Within r2SCAN, RuBiAsO (P4/nmm, tetragonal) is found to have an interband ε$_{2}$ at 0.5 eV of 10, an interband ε$_{2}$ at 0.75 eV of 11, an interband ε$_{2}$ at 1 eV of 7.2, an interband ε$_{2}$ at 1.25 eV of 8.9, an interband ε$_{2}$ at 1.5 eV of 11 and an interband ε$_{2}$ at 2 eV of 19.
calcium yttrium indium oxide (CaY$_{2}$InO) (P4/mmm, tetragonal) was studied in r2SCAN, where its 3d-projected local density of states at the Fermi level per eV per calcium atom equals 0.31, its 4d-projected local density of states at the Fermi level per eV per yttrium atom equals 0.79, its 5s-projected local density of states at the Fermi level per eV per indium atom equals 0.001, its 5p-projected local density of states at the Fermi level per eV per indium atom equals 0.016 and its 2p-projected local density of states at the Fermi level per eV per oxygen atom equals 0.022.
Within r²SCAN+rVV10, C12H20ClN5 (P-1) is found to have a theoretical direct band gap of 4.00 eV.
the Sm-Mn-Ga compound Sm$_{2}$MnGa$_{6}$ (Fm-3m, cubic) was studied in r2SCAN, where its principal EFG component V$_{zz}$ at the Sm site equals 0.00 ×10²¹ V/m², its principal EFG component V$_{zz}$ at the Mn site equals 0.00 ×10²¹ V/m², its principal EFG component V$_{zz}$ at the Ga site equals -1.22 ×10²¹ V/m², its asymmetry parameter η of the Ga EFG tensor equals 0.00, its magnitude of the Ga quadrupole coupling constant equals 5.06 MHz and its highest Ga NQR frequency equals 2.53 MHz.
Within r²SCAN+U+rVV10, rubidium thallium manganese chloride (RbTl$_{2}$MnCl$_{5}$) (I4/mcm, tetragonal) is found to have a formation energy from the elements of -1.6 eV/atom.
the Ag-Zn-Al compound Ag$_{9}$ZnAl$_{2}$ (P4/mmm, tetragonal) was studied in r2SCAN, where its silver 4d occupation number per atom equals 9.8, its centroid of the occupied Ag 4d PDOS (E$_{F}$ = 0) equals -5.23 eV, its zinc 3d occupation number per atom equals 10, its centroid of the occupied Zn 3d PDOS (E$_{F}$ = 0) equals -7.73 eV, its aluminum 3p occupation number per atom equals 2.6 and its centroid of the occupied Al 3p PDOS (E$_{F}$ = 0) equals -3.51 eV.
Within r2SCAN, orthorhombic Ba$_{2}$GdCu$_{3}$O$_{7}$ is found to have a principal EFG component V$_{zz}$ at the Ba site of -10.3 ×10²¹ V/m², an asymmetry parameter η of the Ba EFG tensor of 0.94, a magnitude of the Ba quadrupole coupling constant of 58.7 MHz, a highest Ba NQR frequency of 33.4 MHz, a principal EFG component V$_{zz}$ at the Gd site of -6.48 ×10²¹ V/m² and an asymmetry parameter η of the Gd EFG tensor of 0.51.
Y3Mg2CrS8 (R-3m) was studied in r2SCAN, where its ∂E$_{g}$/∂p equals 11.0 meV/GPa, its theoretical hydrostatic deformation potential of the gap (dE_g/dlnV) equals -0.76 eV, its theoretical dE_g^dir/d ln V equals -0.88 eV, its logarithmic volume derivative of the magnetic moment equals 0.33 and its hydrostatic bulk modulus equals 68.5 GPa.
Within r2SCAN, V5Mn6Ge (Cmmm) is found to have a Bader volume averaged over V sites of 11.7 Å3, a Bader volume averaged over Mn sites of 14.2 Å3 and a Bader volume averaged over Ge sites of 17.7 Å3.
thallium rhenium sulfide (Tl$_{2}$Re$_{3}$S$_{6}$) (C2/c, monoclinic) was studied in r²SCAN shifted to the HSE06 gap, where its long-wavelength refractive index equals 3.16, its ε$_{∞}$ equals 9.96, its refractive index at 589 nm equals 3.76, its birefringence Δn at long wavelengths equals 0.059, its optical anisotropy Δn (589 nm) equals 0.100 and its photon energy at which the direct absorption coefficient reaches 1 μm⁻¹ equals 2.09 eV.
ZnMoO4 (P21/c) was studied in r2SCAN, where its zinc 3d occupation number per atom equals 9.9, its barycentre of the filled part of the Zn 3d band referenced to the valence band edge E$_{v}$ equals -4.00 eV, its molybdenum 4d occupation number per atom equals 3.4, its barycentre of the filled part of the Mo 4d band referenced to the valence band edge E$_{v}$ equals -3.88 eV, its oxygen 2p occupation number per atom equals 4.9 and its barycentre of the filled part of the O 2p band referenced to the valence band edge E$_{v}$ equals -2.33 eV.
MgAg8Ga4 (C2/m) was studied in r2SCAN, where its DOS at E$_{F}$ equals 0.27 per eV per atom.
the Ni-Pt compound NiPt$_{5}$ (Cmmm, orthorhombic) was studied in r2SCAN (remark: elastically unstable), where its elastic stiffness constant C$_{44}$ equals -16.7 GPa, its elastic stiffness constant C$_{55}$ equals 120 GPa and its elastic stiffness constant C$_{66}$ equals 110 GPa.
Rb2CdSnO4 (I-4) was studied in r2SCAN, where its principal EFG component V$_{zz}$ at the Cd site equals 9.66 ×10²¹ V/m², its asymmetry parameter η of the Cd EFG tensor equals 0.00, its principal EFG component V$_{zz}$ at the Sn site equals 5.95 ×10²¹ V/m², its asymmetry parameter η of the Sn EFG tensor equals 0.00, its principal EFG component V$_{zz}$ at the O site equals 8.62 ×10²¹ V/m² and its asymmetry parameter η of the O EFG tensor equals 0.31.
Ba2SrSnN (P4/mmm) was studied in r²SCAN+rVV10, where its barium 5p occupation number per atom equals 5.9, its centroid of the occupied Ba 5p PDOS (E$_{F}$ = 0) equals -13.07 eV, its tin 5s occupation number per atom equals 1.7, its centroid of the occupied Sn 5s PDOS (E$_{F}$ = 0) equals -6.07 eV, its tin 5p occupation number per atom equals 4.0 and its centroid of the occupied Sn 5p PDOS (E$_{F}$ = 0) equals -0.59 eV.
Within r²SCAN+U, molybdenum oxide (Mo$_{4}$O$_{11}$) (Pc, monoclinic) is found to have a VB1–VB2 splitting in the spin channel of the VBM of 0.00 eV.
IrPd4Pt4 (I4/mmm) was studied in r2SCAN, where its interband ε$_{2}$ at 0.5 eV equals 159, its interband ε$_{2}$ at 0.75 eV equals 87, its interband ε$_{2}$ at 1 eV equals 57, its interband ε$_{2}$ at 1.25 eV equals 41, its interband ε$_{2}$ at 1.5 eV equals 33 and its interband ε$_{2}$ at 2 eV equals 22.
Within r²SCAN+rVV10, LiPu3Cl8 (R-3m) is found to have a Fermi-level density of states g(E$_{F}$) in the presence of SOC of 0.89 per eV per atom.
Within r²SCAN shifted to the HSE06 gap, NaBaAgH4 (P3m1) is found to have a refractive index perpendicular to the c axis at 589 nm of 2.24 and a c-axis refractive index at 589 nm of 2.21.
Within r²SCAN+rVV10, rubidium yttrium iodide (RbYI$_{4}$) (C2/c, monoclinic) is found to have a rubidium 4p occupation number per atom of 6.0, a barycentre of the filled part of the Rb 4p band referenced to the valence band edge E$_{v}$ of -9.92 eV, an yttrium 4d occupation number per atom of 1.8, an iodine 5p occupation number per atom of 5.4 and a barycentre of the filled part of the I 5p band referenced to the valence band edge E$_{v}$ of -1.19 eV.
rubidium sodium mercury fluoride (RbNa$_{2}$HgF$_{8}$) (P-1, triclinic) was studied in r2SCAN, where its magnitude of the Na quadrupole coupling constant equals 2.94 MHz and its highest Na NQR frequency equals 1.48 MHz.
Within r2SCAN, hafnium zirconium titanium nitride (Hf$_{2}$ZrTiN) (P4/mmm, tetragonal) is found to have a Bader volume averaged over Hf sites of 19.3 Å3, a Bader volume averaged over Zr sites of 21.2 Å3, a Bader volume averaged over Ti sites of 14.3 Å3 and a Bader volume averaged over N sites of 12.2 Å3.
Within r2SCAN, lithium platinum phosphide (Li$_{2}$PtP$_{2}$) (P4/mbm, tetragonal) is found to have a volume-normalized absorption cross section of a small nanosphere in water (400–700 nm) of 6.1 μm²/μm³ and a volume-normalized absorption cross section of a small nanosphere in water (700–1350 nm) of 12 μm²/μm³.
WCoPt6 (C2/m) was studied in r2SCAN, where its elastic stiffness constant C$_{11}$ equals 396 GPa, its elastic stiffness constant C$_{12}$ equals 216 GPa, its elastic stiffness constant C$_{13}$ equals 177 GPa, its elastic stiffness constant C$_{22}$ equals 368 GPa, its elastic stiffness constant C$_{23}$ equals 232 GPa and its elastic stiffness constant C$_{33}$ equals 393 GPa.
Within r2SCAN, the Mg-In-Sn compound MgInSn (P2/m, monoclinic) is found to have a hyperbolic window width of 0.00 eV and an average imaginary part of the interband relative permittivity (800–2500 nm) of 62.
Tl$_{3}$CrSb$_{2}$Se$_{6}$ (C2/m, monoclinic) was studied in r²SCAN+rVV10, where its principal EFG component V$_{zz}$ at the Cr site equals 1.01 ×10²¹ V/m², its asymmetry parameter η of the Cr EFG tensor equals 0.22, its magnitude of the Cr quadrupole coupling constant equals 3.66 MHz, its highest Cr NQR frequency equals 1.85 MHz, its principal EFG component V$_{zz}$ at the Sb site equals 1.33 ×10²¹ V/m² and its asymmetry parameter η of the Sb EFG tensor equals 0.23.
Within r²SCAN+rVV10, Sr2IrN (I-42d) is found to have a volume-normalized absorption cross section of a small nanosphere in water (400–700 nm) of 27 μm²/μm³ and a volume-normalized absorption cross section of a small nanosphere in water (700–1350 nm) of 10 μm²/μm³.
the Ba-Ca-Pd compound BaCa$_{3}$Pd (Cm, monoclinic) was studied in r2SCAN, where its formation energy from the elements equals -0.3 eV/atom.
Within r2SCAN, the Ti-Co-Ga compound Ti$_{2}$Co$_{3}$Ga (P-3m1, trigonal) is found to have a worst-axis resistivity scaling figure of merit ρ$_{0}$ × λ of 27.9 ×10⁻¹⁶ Ω m² and a current spin polarisation P of 100 %.
Au$_{2}$GeSb (Pmmn, orthorhombic) was studied in r2SCAN, where its gold 5d occupation number per atom equals 9.6, its centroid of the occupied Au 5d PDOS (E$_{F}$ = 0) equals -5.15 eV, its germanium 4s occupation number per atom equals 1.8, its centroid of the occupied Ge 4s PDOS (E$_{F}$ = 0) equals -8.25 eV, its germanium 4p occupation number per atom equals 2.7 and its centroid of the occupied Ge 4p PDOS (E$_{F}$ = 0) equals -3.62 eV.
Nb$_{5}$Ge$_{3}$C (P6$_{3}$/mcm, hexagonal) was studied in r2SCAN, where its compression modulus equals 194 GPa.
Within r²SCAN+rVV10, cesium thallium technetium chloride (CsTlTcCl$_{6}$) (P-31c, trigonal) is found to have a magnitude of the Cl quadrupole coupling constant of 28.8 MHz and a highest Cl NQR frequency of 14.5 MHz.